LiBa3RuNb4O15 (space group Pmc2_1), (111) facet by r²SCAN -> surface energy 1.0 J/m2
GeTcO4 (space group P2/c), (10-1) facet by r²SCAN -> surface energy 1.5 J/m2
CeMnCo4 (space group F-43m) by r²SCAN -> enthalpy of formation -0.1 eV per atom
Zr5GaBi2 (space group Pnma) by r2SCAN+rVV10 -> enthalpy of formation -0.6 eV per atom
ordered In0.5Al0.5Se (space group C2/c) by r2SCAN+rVV10 -> elastic shear modulus 14 GPa, Young's modulus (Y) 36 GPa
CaNbV2N5 (space group Cmcm) by r²SCAN -> enthalpy of formation -1.2 eV per atom
Cu4ZnS3 (space group C2) by derived from AFQMC on cohesion (with the RPA's size correction) -> cohesive energy gain due to electron correlation 1.80 eV per atom
ScAg3Sb2 (space group P4mm) by r2SCAN+rVV10 -> density 7.77 g cm⁻³, ΔE vs. competing phases 30 meV per atom, cohesive energy 3.57 eV per atom, N(EF) 0.24 per eV per atom
CeMnCl6 (space group P42nm) by r2SCAN+U (remark: not an altermagnet) -> current spin polarization P (maximized over direction) 0.00 %, maximum altermagnetic splitting ΔE_max 0.00 eV, mean altermagnetic band splitting 0.000 eV
Fe3AlO6 (space group Pna2_1) by r2SCAN+U -> site magnetic moment (max.) 3.90 μB, magnetization 0.56 T, energy gain of the FM state over the most stable alternative spin configuration -176 meV per magnetic atom
BaLaSn2N3 (space group R-3m) by r²SCAN -> enthalpy of formation -0.5 eV per atom
Cu3GeSi2O9 (space group P-1) by r2SCAN+U -> elastic shear modulus 31 GPa, Young's modulus (Y) 84 GPa
Mn6SiB2 (space group Immm) by r²SCAN -> enthalpy of formation -0.2 eV per atom
Ni3Pd5Cu4 (space group P4/mmm), double counting: fixed, bands: r2scan, kelvin: 600 by r2SCAN+DMFT at 600 K with a fixed double counting -> proportion of states on the magnetic ions at the poorer edge of the DMFT band gap, defined as 0 if the gap is absent or set by a broad band 0.00 %
Ca3As2 (space group R-3c) by r²SCAN -> mean atomic volume 31 A^3/atom
CaPd4Si2 (space group P4_2/mnm), (221) facet by r²SCAN -> surface energy 1.4 J/m2
SmFe4Al8 (space group P1) by r²SCAN -> elastic shear modulus 80 GPa, Young's modulus (Y) 194 GPa
ZrV2O5 (space group Cmc21) by r2SCAN+U -> density 4.55 g cm⁻³, ΔE vs. competing phases 64 meV per atom
Ba2FeCrO5 (space group Pmc2_1) by r2SCAN+U -> net magnetization 0.0 Bohr magnetons per atom
RbAcTe2 (space group Fm-3m) by r2SCAN+rVV10 -> mean atomic volume 35 A^3/atom
In3WO6 (space group C222_1) by r²SCAN -> density 7.34 g cm⁻³, ΔE vs. competing phases 49 meV per atom, cohesive energy 5.04 eV per atom, N(EF) 0.06 per eV per atom
Sc3N (space group C2/m) by r²SCAN -> site magnetic moment (max.) 0.31 μB, magnetization 0.00 T, absolute spin polarisation at the Fermi level 0.00 %, energy gain of the FM state over the most stable alternative spin configuration -16 meV per magnetic atom
Ag3ZrNbS5 (space group P3m1) by r2SCAN+rVV10 -> net magnetization 0.0 Bohr magnetons per atom
yttrium orthoscandate (YScO3) (space group P6_3cm) by HSE06 -> calculated direct band gap 4.87 eV
CuPtS2 (space group P2/m) by r2SCAN+rVV10 -> density 7.51 g cm⁻³, cohesive energy 4.36 eV per atom
BaPbGa2O5 (space group P2), no spin by r2SCAN+U -> mean atomic volume 15 A^3/atom
alpha-Na2PtO3 (space group C2/c) by r²SCAN -> elastic shear modulus 61 GPa, Young's modulus (Y) 154 GPa
BaZrWN4 (space group I-4) by r²SCAN -> net magnetization 0.0 Bohr magnetons per atom
NiCO3·5H2O (space group P1) by r2SCAN+rVV10 (remark: the magnetic order is undecided) -> site magnetic moment (max.) 1.70 μB, magnetization 0.15 T, energy gain of the FM state over the most stable alternative spin configuration 0.0 meV per magnetic atom
monoclinic RhBi2, (11-1) facet by r2SCAN+rVV10 -> workfunction 4.1 eV
Mg3Rh2H12 (space group P-3) by r²SCAN -> mass of H2 liberated in step 1 per unit mass of starting material 1.73 %
Cu2Ni2O5 (space group P-1) by r2SCAN+U -> site magnetic moment (max.) 1.66 μB, magnetization 0.27 T, energy gain of the FM state over the most stable alternative spin configuration -174 meV per magnetic atom